Ta(HBr)NBr_ad on N-term. ε-TaN(101̄1) by optB88-vdW//rev-vdW-DF2 (remark: the same calculation in rev-vdW-DF2 missed its lab check; some starts fell apart, so it may be short-lived) → formation energy (against Ta(s), HBr(g), NH3(g) and H2(g)) -3.85 eV
4H-SiC in P63mc, B on C's site next to interstitial F, in its lowest form at each charge by DD-r²SCAN (remark: not checked against measurements) → transition level above valence band (+2/+1) 0.47 eV, pressure coefficient of the transition level's height above the valence band (+2/+1) 2 meV/GPa, pressure coefficient of the transition level's depth below the conduction band (+2/+1) 1 meV/GPa
BN in F4̄3m, Si_N defect by DD-RSH-CAM (remark: this charge state isn't settled) → distance from the Si atom to its nearest neighbour, B (charge 0) 1.79 Å, displacement of the Si atom from the lattice site (charge 0) 0.05 Å, distance from the Si atom to its nearest neighbour, B (charge -1) 1.79 Å, displacement of the Si atom from the lattice site (charge -1) 0.00 Å
Ge(111):H with one H on every atop site, band of the bend of GeH bonded to three Ge (18 modes per cell), 1.2 nm² per periodic cell by r²SCAN+rVV10 → harmonic wavenumber of the band's lowest mode 561 cm-1, harmonic wavenumber of the band's highest mode 576 cm-1
gaseous MoCl3(PMe3)2⁻, triplet, anion of: trichlorobis(trimethylphosphine)molybdenum by ωB97X-D3(BJ) → zero-point energy 6.381 eV
alpha-quartz SiO₂ in P3₂21, Fᵢ-As_Si complex, charge +1, spin 1/2, about C1 symmetry, nucleus: As with 4 O at 1.68 to 1.69 Å, part of the defect, 2.35 Å from the atom with the most spin by PBEsol on HSE06 geometries (remark: the isotropic part lacks core polarization; in a test radical the isotropic part was over 25% off the all-electron value) → isotropic ⁷⁵As hyperfine coupling a -9.86 MHz, axial ⁷⁵As hyperfine coupling b (A∥ = a + 2b) -0.54 MHz
amorphous In-Ga-Zn-O (In:Ga:Zn = 2:1:2), Zn atom (bonded to 5 O at 1.99 to 2.17 Å), defect-free, melt-quenched sample 3 by r2SCAN meta-GGA (remark: such values missed their lab check; a learned potential made the glass) → quadrupole coupling C_Q of ⁶⁷Zn -9.9 MHz, field-gradient asymmetry η 0.50
Cs in Im-3m by RPBE + Boltzmann transport with electron-phonon scattering → phonon-limited resistivity at 295 K 29.6 μΩ cm, electron mean free path at 295 K, as ρλ over the phonon-limited resistivity 11.1 nm
the gas-phase dissociation COCl2 → ClCO + Cl by CCSD(T)//ωB97X-D3(BJ) (remark: not checked against measurements) → bond dissociation energy at 0 K 3.21 eV
gaseous NbCl3, 10 Pa mixed with 100 Pa of N₂ by unimolecular rate theory on CCSD(T)//PBE0-D3(BJ) (remark: the same calculation in ωB97M-V missed its lab check on main-group rates) → log10 of an upper bound on the total one-step unimolecular decomposition rate in s⁻¹ (100 °C) -42.6, log10 of an upper bound on the total one-step unimolecular decomposition rate in s⁻¹ (200 °C) -30.9, log10 of an upper bound on the total one-step unimolecular decomposition rate in s⁻¹ (300 °C) -23.3, log10 of an upper bound on the total one-step unimolecular decomposition rate in s⁻¹ (400 °C) -18.1
clean NiSi(010) slab (Miller indices referred to the Pnma cell with b shortest), F atom (in C2F3O; bonded to C; one of 3 alike) of reacted CF3COOH (split into OH (on Si) and C2F3O (on Ni and Si)), adsorbed at an areal density of 0.89/nm² by r²SCAN ΔSCF on r²SCAN+rVV10 geometries (remark: its lab check passed, but had no case like this; the thin slab distorts; the surface is metastable, as it has a lower form; other products may be lower) → core-level F 1s binding energy (from the Fermi level, calibrated to one measured line) 686.75 eV
gaseous Pd(allyl)H, name: (allyl)hydridopalladium by CCSD(T)//ωB97X-D3(BJ) (remark: not checked against measurements) → vertical ionization energy 8.43 eV, adiabatic ionization energy (the cation is rearranged) 6.99 eV, vertical electron affinity 0.54 eV, adiabatic electron affinity 0.89 eV, anion vertical detachment energy 1.24 eV
low-density non-crystalline InGaZnO₄ (mass density 5.53 g/cm³), O atom (bonded to 1 In, 1 Ga and 2 Zn; 3.51 Å from the defect) at interstitial H (charge +1; as a hydroxyl; nearest metals In at 2.6 Å, In at 2.6 Å, Ga at 2.8 Å, Zn at 3.1 Å and In at 3.1 Å) by r2SCAN meta-GGA (remark: not checked against measurements; a learned potential made the glass; includes a lasting rearrangement of the glass; without the cell's charged background, about 0.2 eV higher per unit of positive charge; with the core hole its sign may differ) → initial-state O 1s binding-energy shift (relative to its element's mean in the defect-free film) 0.49 eV, initial-state O 1s binding-energy shift (relative to the same atom without the defect) -0.02 eV
atomic H adsorbed on hydroxylated α-Al2O3(0001), with 5.1 terminal OH and 5.1 bridging OH per nm², areal density of adsorbates: 0.73 nm⁻² by r²SCAN+rVV10 (remark: not checked against measurements) → adsorption energy (negative if bound) -0.24 eV, adsorption energy (against half a free H2 molecule) 2.10 eV
reaction Ru(EtCp)2* + O* → Ru(cyclo[C(CH2CH3)CCHCHCH])(EtCp)* + OH* on Ru(10-15) by harmonic transition-state theory on optB88-vdW//rev-vdW-DF2 (remark: the same calculation in rev-vdW-DF2 missed its lab check on barriers) → log10 of the forward rate constant in s⁻¹ (200 °C, per site at unit coverages) -1.2, log10 of the forward rate constant in s⁻¹ (300 °C, per site at unit coverages) 1.1, log10 of the forward rate constant in s⁻¹ (400 °C, per site at unit coverages) 2.7, log10 of the backward rate constant in s⁻¹ (300 °C, per site at unit coverages) -15.3
scission of surface-bound CH₃CH into surface-bound CH₃ and CH on the Al/Co termination of CoAl(110) by rev-vdW-DF2 (remark: not checked against measurements) → reaction energy (each species adsorbed separately) -0.19 eV
amorphous In-Ga-Zn-O (In:Ga:Zn = 1:1:2), O atom (neighbours Ga at 1.88 Å (which has 4 O), Zn at 1.94 Å (4 O), Zn at 2.03 Å (5 O), In at 2.26 Å (5 O)), defect-free, melt-quenched sample 6 by r2SCAN meta-GGA (remark: not checked against measurements; a learned potential made the glass) → initial-state O 1s binding-energy shift (relative to its element's mean in the defect-free film) 0.09 eV
the gas-phase reaction SiMeF3 → SiF3 + Me by PBE0-D3(BJ) → Si-C distance to the leaving ligand in the reactant 1.827 Å, total Wiberg-Mayer bond order to the leaving ligand 0.87, relaxed force constant of the bond that breaks 335 N/m, Bader charge on the leaving ligand in the reactant -0.66 e, electronic dissociation energy to unrelaxed fragments 464 kJ/mol
Cl substituting for one Co atom at a depth of 3.8 Å in Si-terminated CoSi₂(111) by r²SCAN+rVV10 on rescaled rev-vdW-DF2 geometries (remark: the same calculation in rev-vdW-DF2 missed its lab check on pure metals; the thin clean slab is slightly more stable with its upper planes slid) → substitution energy (Cl taken from gaseous HCl minus ½ H2, Co returned to ferromagnetic solid Co) 3.81 eV
zinc-blende Ge₀.₅Si₀.₅, Cu_Ge defect by HSE06 hybrid DFT (remark: this method missed its lab check on levels) → zero phonon line (hole capture at charge -2) 0.66 eV, relaxation energy (hole capture at charge -2) 0.12 eV, mean phonon energy (hole capture at charge -2) 36 meV, lower bound on the Huang Rhys factor (hole capture at charge -2) 3.2, classical barrier to nonradiative capture (hole capture at charge -2) 0.63 eV, emission peak if radiative (hole capture at charge -2) 0.54 eV
hafnium nitride (HfN) in Fm3̄m, W diffusion by exchange with a vacancy, substitutional on the Hf site, paired with V_Hf by RPBE on r²SCAN geometries (remark: not checked against measurements; activation energies built on it missed their lab check) → migration barrier (in all three dimensions) 3.98 eV, top of the highest hop in which the guest moves (above the lowest guest-vacancy pair) 3.98 eV
m-ZrO₂, C_O defect, charge +3, spin 1/2, on the O site with 3 Zr at a mean 2.09 Å, about C1 symmetry, nucleus: Zr with 6 O at 2.03 to 2.32 Å and 1 C at 2.48 Å, 2.48 Å from the atom with the most spin by DD-PBE0 on HSE06 geometries (remark: the isotropic part is numerically unsure by about 3 MHz; the isotropic part lacks core polarization) → isotropic ⁹¹Zr hyperfine coupling a -39.4 MHz
reaction Ir(hfac)* → Ir* + hfac* on Ir(211), hfac: hexafluoroacetylacetonate by rev-vdW-DF2 (remark: the barrier may be too low, as DFT didn't follow the whole path) → Ir-O distance in the transition state (breaking bond) 3.53 Å, magnitude of the transition state's imaginary frequency (rigid slab) 34 cm-1, net Bader charge on the adsorbate in the transition state -0.81 e, zero-point correction to the forward barrier -0.01 eV
electron-impact dissociative attachment of SiCl₃(NiPr₂) gas forming SiCl₂(NiPr₂) and Cl⁻ by B2GP-PLYP-D3(BJ)//ωB97X-D3(BJ) (remark: not checked against measurements) → thermochemical threshold energy at 0 K 1.19 eV
intermetallic Li₅In₄ in P3̄m1, r2SCAN-optimized geometry by LAK + Boltzmann transport with a constant mean free path (remark: not checked against measurements) → transverse orbital magnetoresistance Δρ/ρ (averaged over three axes, with field times mean free path at 100 T nm) 1.7 %, transverse orbital magnetoresistance Δρ/ρ (averaged over three axes, with field times mean free path at 1000 T nm) 33 %, longitudinal orbital magnetoresistance Δρ/ρ (averaged over three axes, with field times mean free path at 100 T nm) 0.84 %, longitudinal orbital magnetoresistance Δρ/ρ (averaged over three axes, with field times mean free path at 1000 T nm) 27 %
gaseous Se(OMe)2, name: dimethoxoselenium by ωB97X-D3(BJ) → Se-O distance (center to ligand) 1.774 Å, O-Se-O angle 100 degrees
gaseous GeH3(NHMe), name: (methylamino)germane by B2GP-PLYP-D3(BJ)//ωB97X-D3(BJ) (remark: not checked against measurements) → vertical ionization energy 8.92 eV, adiabatic ionization energy 8.23 eV
(O₂)_i in amorphous In–Ga–Zn–O (In:Ga:Zn = 3:1:2), EF = E_CBM, with respect to O₂(g), site bordering a void, geometry at charge 0: spin-triplet O₂, both O atoms without metal bonds by HISS (remark: a learned potential made the glass; not checked against measurements, and a related check on crystals missed; without dispersion; one site in one model; includes a lasting rearrangement of the glass) → formation energy (charge -1) -0.13 eV, formation energy (charge -2) -0.81 eV
SiH₂F₂/Mo(110) adsorption system by RPBE//rev-vdW-DF2 (remark: the same calculation in rev-vdW-DF2 missed its lab check on binding energies; some starts fell apart, so it may be short-lived) → harmonic free energy of adsorption at 10 Pa (200 °C) -0.22 eV, harmonic free energy of adsorption at 10 Pa (300 °C) 0.03 eV, harmonic free energy of adsorption at 10 Pa (400 °C) 0.29 eV
intermetallic NiAl in Pm3̄m, Cu on Ni's site at the antiphase boundary on (112), R = 1/2[111̄] by r2SCAN meta-GGA → Bader charge of Cu (on the site nearest the fault plane) -0.98 e, distance from Cu to its nearest atom (on the site nearest the fault plane) 2.49 Å, Bader charge of Cu (far from the fault) -1.46 e, distance from Cu to its nearest atom (far from the fault) 2.507 Å, relaxation volume (far from the fault) 2.0 Å³
gaseous [B(NH2)3]2 by PBE0-D3(BJ) → B-N distance (centre to ligand) 1.424 Å, intrinsic atomic orbital charge on the central B 0.45 e, Bader charge on the central B 2.28 e, distance between the two central atoms 4.329 Å
nitrogen incorporated in place of oxygen in an amorphous oxide of In, Ga and Zn in the atomic ratio 2:3:1, site average by r2SCAN meta-GGA (remark: a learned potential made the glass; not checked against measurements, and a related check on crystals missed; the sites that gave a value needn't be typical) → reaction energy of filling the O vacancy (negative if favourable) (from ½N2, charge 0 when empty and -1 when filled, Fermi level at the conduction band minimum) 0.16 eV, reaction energy of filling the O vacancy (negative if favourable) (from ½N2, charge +2 when empty and -1 when filled, Fermi level at the conduction band minimum) 0.21 eV